Within PET-MAD-S 1.6+D3(BJ) (machine-learned potential), triclinic NaAlP2SeS5 (P1) is found to have a VRH shear modulus G of 17.47 GPa, a Hill-averaged Young's modulus of 43.58 GPa, a max. Γ phonon freq. (computed cell) of 541.6 cm-1, a mixing enthalpy with respect to C2 NaAlP2Se6 and C2 NaAlP2S6 of 3.312 meV/atom and a ν_VRH of 0.248.

Within GGA-PBEsol, monoclinic AgSbS (C2/m) is found to have a VRH shear modulus G of 16.07 GPa, a Hill-averaged Young's modulus of 42.49 GPa, a ν_VRH of 0.322, an isotropic aggregate V_P of 3.094 km s⁻¹, a polycrystalline transverse sound velocity of 1.587 km s⁻¹ and a Debye temperature Θ_D from the average sound velocity of 186.9 K.